Sr2Ru2Ge (space group Immm)
functional: r2SCAN
calculated band gap E_g: 0.00 eV

LiSnBr3 (space group P63)
functional: r²SCAN+rVV10
cell volume per atom: 28.8 A^3/atom

ScGeTe3 (space group R-3)
functional: optB86b-vdW
density: 5.42 g/cc

YCrS3 (space group Pnma)
functional: r2SCAN
enthalpy of formation: -1.70 eV/atom